Compound & System & Method & Remark & Result \\
\hline
fluorinated monoclinic HfO$_2$(001) with 7.6 × 10¹⁴ bridging F atoms/cm² & O atom (bonded to Ru, and to Hf of the surface) of intact adsorbed RuO4, adsorbate coverage of 0.95 per nm² & r2SCAN+rVV10 & one of several forms of this termination; the surface is metastable, as it has a lower form & O-Ru bond distance 1.71 Å; distance from adsorbate O to the bonded surface Hf atom 2.30 Å; Δz above the uppermost heavy atom of the adsorbate-free surface 0.9 Å \\
Si(110), with one H on each top Si atom & O atom (in HO4Ru; bonded to Ru, and to 2 Si of the surface) of reacted RuO4 (split into HO3Ru (with H from the slab, on Si) and O (on Si)), coverage 0.80 per nm² & r2SCAN+rVV10 & other products may be lower & O-Ru bond distance 2.46 Å; shortest O–Si bond length to the surface 1.65 Å; maximum bond length r$_{max}$(O–Si_surf) 1.68 Å; Δz above the uppermost heavy atom of the adsorbate-free surface 0.3 Å \\
bare (110) face of InP & O atom (in O3Ru; bonded to Ru, and to P and In of the surface) of reacted RuO4 (split into O3Ru (on In and P) and O (on In and P)), adsorbate coverage of 0.68 per nm² & r2SCAN+rVV10 & other products may be lower & O-Ru bond distance 2.06 Å; distance from adsorbate O to the bonded surface P atom 1.62 Å; distance from adsorbate O to the bonded surface In atom 2.22 Å; Δz above the uppermost heavy atom of the adsorbate-free surface -0.6 Å \\